FePtNi4 in #65
functional: SevenNet-0 (machine-learned potential)
Hill shear modulus: 56.50 GPa
Hill Young's modulus EH: 154.5 GPa
Poisson's ratio (Voigt–Reuss–Hill average): 0.367
isotropic aggregate VP: 4.862 km s⁻¹
transverse elastic wave velocity in the polycrystal: 2.225 km s⁻¹
ΘD (elastic): 328.1 K

Ca2AsI in #156, +3.38% [0001]/[1-100] shear strain
functional: PBEsol+D3(BJ)+SOC
theoretical band gap Eg: 1.79 eV

Ba4AlInSn2P2 in #6
functional: PET-OMAD-S (machine-learned potential)
minimum optical phonon frequency ω_min at the Γ point (imaginary modes negative): 33.50 cm^-1

Pb2AlBiO6 in #87
functional: GGA-PBEsol
average electron effective mass: 1.44 m_0

Ti3VC3 in Cmcm
functional: r2SCAN meta-GGA
V/N: 11.1 Å^3/atom

V2WSi6 in C222, -2% uniaxial strain along [001]
functional: HSE06 hybrid DFT
density of states within about 0.2 eV of the Fermi energy: 0.225 states/eV per atom
axial stress under uniaxial loading (tensile positive): -10.23 GPa

Au2In2Sb in #156, under an applied pressure of 3 GPa
functional: WC
density of states within about 0.2 eV of the Fermi energy: 0.392 states/eV per atom

B6P5As in #8, +3.38% [001]/[010] shear strain
functional: r2SCAN meta-GGA
average electron effective mass: 0.31 m_0

Pd4Ag3Al in #139, in the unit cell of Pd4Zn3Al
functional: HSE06 hybrid DFT
theoretical band gap Eg: 0.00 eV

MnCo2Pt9 in #123
functional: r2SCAN meta-GGA
V/N: 14.6 Å^3/atom

Ru2Co3Ga in #65, in the unit cell of Fe2Co3Ga
functional: r2SCAN meta-GGA
net spin moment: 0.85 μB per atom

Mg2YSbO6 in #146, in the unit cell of Mg2YBiO6
functional: HSE06 hybrid DFT
theoretical band gap Eg: 5.08 eV